C6H5NO2 dissolved in water, singlet, protonated at ring N; ligand, in any protonation state: picolinate by ωB97M-V/SMD//B3LYP-D4 with 12 explicit outer waters -> mean net charge of the outer water shell from IAO population analysis -0.13 e
aqueous [MoO(OH)2(H2O)3]⁺, octahedral, doublet by ωB97M-V/SMD//B3LYP-D4 with 12 explicit outer waters -> mean net charge of the outer water shell from IAO population analysis 0.42 e
aqueous [Ni(OH)3(H2O)3] complex, octahedral, doublet by ωB97M-V/SMD//B3LYP-D4 with 12 explicit outer waters -> mean net charge of the outer water shell from IAO population analysis -0.08 e
aqueous [Fe(OH)(H2O)5]⁺, octahedral, quintet by ωB97M-V/SMD//B3LYP-D4 with 12 explicit outer waters -> mean net charge of the outer water shell from IAO population analysis 0.25 e
aqueous [WO(OH)(H2O)4]²⁺, octahedral, doublet by ωB97M-V/SMD//B3LYP-D4 with 12 explicit outer waters -> mean net charge of the outer water shell from IAO population analysis 0.78 e
aqueous [Mo(OH)3(H2O)3] complex, octahedral, quartet by ωB97M-V/SMD//B3LYP-D4 with 12 explicit outer waters -> mean net charge of the outer water shell from IAO population analysis -0.05 e
hydrated C5H6N⁺ ion in solution, singlet; ligand, in any protonation state: pyridine by ωB97M-V/SMD//B3LYP-D4 with 12 explicit outer waters -> mean net charge of the outer water shell from IAO population analysis 0.10 e
aqueous C2H4O2, singlet, protonated at carboxyl O; ligand, in any protonation state: acetate by ωB97M-V/SMD//B3LYP-D4 with 12 explicit outer waters -> mean net charge of the outer water shell from IAO population analysis 0.01 e
aqueous [Pd(OH)5(H2O)]⁻, octahedral, singlet by ωB97M-V/SMD//B3LYP-D4 with 12 explicit outer waters -> mean net charge of the outer water shell from IAO population analysis -0.43 e
aqueous [Cd(OH)2(H2O)4] complex, octahedral, singlet by ωB97M-V/SMD//B3LYP-D4 with 12 explicit outer waters -> mean net charge of the outer water shell from IAO population analysis -0.07 e
aqueous-phase CH3S⁻, singlet; ligand, in any protonation state: methanethiolate by ωB97M-V/SMD//B3LYP-D4 with 12 explicit outer waters (remark: a structure keeps a stray imaginary mode) -> mean net charge of the outer water shell from IAO population analysis -0.41 e
[Pt(OH)3(H2O)3]⁺(aq), octahedral, singlet by ωB97M-V/SMD//B3LYP-D4 with 12 explicit outer waters -> mean net charge of the outer water shell from IAO population analysis 0.35 e
aqueous [Ti(OH)3(H2O)3] complex, octahedral, doublet by ωB97M-V/SMD//B3LYP-D4 with 12 explicit outer waters -> mean net charge of the outer water shell from IAO population analysis -0.08 e
[Sn(OH)5(H2O)]- (solvent: water), octahedral, singlet by ωB97M-V/SMD//B3LYP-D4 with 12 explicit outer waters -> mean net charge of the outer water shell from IAO population analysis -0.41 e
water-solvated dianion C3H5NO3²⁻, singlet; ligand, in any protonation state: L-serinate by ωB97M-V/SMD//B3LYP-D4 with 12 explicit outer waters -> mean net charge of the outer water shell from IAO population analysis -0.81 e
C4H6O4 dissolved in water, singlet, protonated at carboxyl O ×2; ligand, in any protonation state: succinate by ωB97M-V/SMD//B3LYP-D4 with 12 explicit outer waters -> mean net charge of the outer water shell from IAO population analysis 0.07 e
aqueous [Ge(OH)4] complex, tetrahedral, singlet by ωB97M-V/SMD//B3LYP-D4 with 12 explicit outer waters -> mean net charge of the outer water shell from IAO population analysis 0.11 e
[Ge(OH)3]- (solvent: water), trigonal pyramidal, singlet by ωB97M-V/SMD//B3LYP-D4 with 12 explicit outer waters -> mean net charge of the outer water shell from IAO population analysis -0.34 e
aqueous [TiO(H2O)5]²⁺ ion, octahedral, singlet by ωB97M-V/SMD//B3LYP-D4 with 12 explicit outer waters -> mean net charge of the outer water shell from IAO population analysis 0.76 e
HCN dissolved in water, singlet, protonated at C; ligand, in any protonation state: cyanide by ωB97M-V/SMD//B3LYP-D4 with 12 explicit outer waters -> mean net charge of the outer water shell from IAO population analysis 0.01 e
aqueous [WO2(OH)2(H2O)2] complex, octahedral, singlet by ωB97M-V/SMD//B3LYP-D4 with 12 explicit outer waters -> mean net charge of the outer water shell from IAO population analysis 0.14 e
[Rh(OH)4(H2O)2]- (solvent: water), octahedral, singlet by ωB97M-V/SMD//B3LYP-D4 with 12 explicit outer waters -> mean net charge of the outer water shell from IAO population analysis -0.51 e
aqueous [Fe(OH)2(H2O)4] complex, octahedral, quintet by ωB97M-V/SMD//B3LYP-D4 with 12 explicit outer waters -> mean net charge of the outer water shell from IAO population analysis -0.10 e
aqueous C6H5O7³⁻, singlet, protonated at alcohol O; ligand, in any protonation state: citrate by ωB97M-V/SMD//B3LYP-D4 with 12 explicit outer waters -> mean net charge of the outer water shell from IAO population analysis -0.86 e